Simulation summary

Crystal, System, Method, Remark, Result
oxygen vacancy in amorphous In–Ga–Zn–O (In:Ga:Zn = 4:2:3), "simulation cell of 168 atoms, sample ID 5", HISS + transition-state theory with r2SCAN prefactors, a learned potential made the glass; not checked against measurements, "log10 of the defect's diffusivity in cm²/s (charge +2, at 100 °C) -23.9; log10 of the defect's diffusivity in cm²/s (charge +2, at 200 °C) -19.0; log10 of the defect's diffusivity in cm²/s (charge +2, at 300 °C) -15.8; log10 of the defect's diffusivity in cm²/s (charge +2, at 400 °C) -13.5"
H interstitial in low-density amorphous InGaZnO4 (5.24 g/cm³), "simulation cell of 168 atoms, sample ID 5", HISS + transition-state theory with r2SCAN prefactors, "a learned potential made the glass; the activation energy is too high, to judge by measurements", "log10 of the defect's diffusivity in cm²/s (charge +1, at 100 °C) -19.0; log10 of the defect's diffusivity in cm²/s (charge +1, at 200 °C) -15.0; log10 of the defect's diffusivity in cm²/s (charge +1, at 300 °C) -12.6; log10 of the defect's diffusivity in cm²/s (charge +1, at 400 °C) -10.9"